Simulation summary

Crystal; System; Theory; Remark; Log10 of the uptake rate on Ru(0001) over that on SiO2 (150 °C); Log10 of the uptake rate on Ru(0001) over that on SiO2 (250 °C); Log10 of the uptake rate on Ru(0001) over that on SiO2 (350 °C)
bare Ru(0001) vs. a-SiO2 (4.1 OH/nm²); initial uptake of tetrakis(dimethylamido)zirconium with no inhibitor, p_precursor = 10 Pa; transition-state theory on rev-vdW-DF2//r2SCAN+rVV10 (no better than guessing on published processes); "this method missed its lab check on sticking probabilities; first steps on ideal surfaces, not a film's selectivity; one patch of a glass that a learned potential made; the slab has a lower form; this approach missed its lab check on selectivity; uptake on Ru(0001) may be too high; uptake on SiO2 may be too high"; 0.0; 0.0; 0.0